Computed values

Compound  Space group  Case  Method  Remark  Result
ZrRuNiIn  No. 216  -  optB88-vdW  -  cell volume per atom 16.5 Å³/atom
Al5N3P2  R3m  -  PET-MAD-S 1.6 (machine-learned potential)  -  cell volume per atom 13.8 Å³/atom
Ag₂InSn  No. 38  -  DFT (r2SCAN)  -  density of states within about 0.2 eV of the Fermi energy 0.331 states/eV per atom; mean Fermi velocity ⟨v_F⟩ 10.05 10⁵ m/s; isotropic shear modulus μ (Hill approximation) 15.54 GPa; VRH Young's modulus 43.18 GPa; free-carrier plasma energy averaged over all directions 7.106 eV; direction-averaged resistivity scaling figure of merit (ρ_0λ) 11.30 10⁻¹⁶ Ω m²
Y₃AuAl₃Ge₂  No. 189  -  hybrid DFT (HSE06)  -  computed energy band gap 0.00 eV
La2InGa3Al4  Amm2  -1.6% uniaxial strain along [001]  DFT (PBEsol)  -  wavenumber of the lowest-lying optical phonon at the Brillouin zone centre (negative if imaginary) 68.03 cm^-1
CaRuNiSi₂  No. 119  on the lattice of CaRuPtSi2  LAK  -  computed energy band gap 0.00 eV
HZnOF  No. 62  +3% shear strain between [100] and [010]  PET-OMat-S (machine-learned potential)  without LO-TO splitting  highest phonon wavenumber at q = 0 (without LO–TO splitting) 3531 cm^-1
CaZn₂GaAl  No. 44  -  DFT (r2SCAN)  -  ρ(300 K) 12.4 μΩ cm